Calculated properties

With PBEsol on HSE06 geometries, we obtain for the model's 4 N atoms bonded to four Ga in the Al0.25Ga0.75N in a stack of pseudomorphic Al0.25Ga0.75N layer on a GaN(0001) substrate (remark: atoms' shifts narrowly missed their lab check; one small model of the interface; the alloy is an ordered stand-in; includes this model's interface dipole) a mean initial-state N 1s binding energy shift relative to the average in the GaN interior of 0.01 eV, a min. initial-state N 1s CLS (vs. GaN interior average) of 0.01 eV and a maximum initial-state N 1s binding energy shift relative to the average line inside the GaN of 0.01 eV. With PBEsol on HSE06 geometries, we obtain for the model's 4 N atoms bonded to two Ga, one Al and one Si in the Al0.25Ga0.75N in a stack of SiO2 on the polar faces of Al0.25Ga0.75N (remark: atoms' shifts narrowly missed their lab check; one small model of the interface) a mean initial-state N 1s binding energy shift relative to the average in the Al0.25Ga0.75N interior of 0.13 eV, a min. initial-state N 1s CLS (vs. Al0.25Ga0.75N interior average) of -0.18 eV and a maximum initial-state N 1s binding energy shift relative to the average line inside the Al0.25Ga0.75N of 0.44 eV. Calculations on the model's 14 N atoms bonded to two Si and one H in the amorphous Si3N4 in a stack of Si3N4 on Si(001) with PBEsol on HSE06 geometries (remark: atoms' shifts narrowly missed their lab check; one small model of the interface) yield a site-averaged N 1s XPS binding energy shift from the mean peak position inside the amorphous Si3N4 (initial-state approximation) of -0.06 eV, a lowest initial-state contribution to the nitrogen 1s chemical shift from the mean peak position inside the amorphous Si3N4 of -0.36 eV and a highest N 1s core-level BE shift excluding final-state effects, referenced to the mean line inside the amorphous Si3N4 of 0.31 eV. With PBEsol on r2SCAN geometries, we obtain for the model's 12 N atoms bonded to five Ti in the electrode in a stack of amorphous ZrO2 between TiN(001) electrodes (remark: atoms' shifts narrowly missed their lab check; one small model of the interface; the stack has a lower, rebuilt form) an avg. N 1s ΔBE (initial state, vs. electrode-interior avg.) of -0.38 eV, a minimum initial-state N 1s core-level shift relative to the mean line inside the electrode of -0.49 eV and a maximum initial-state contribution to the N 1s binding-energy shift, measured from the mean line inside the electrode of -0.27 eV.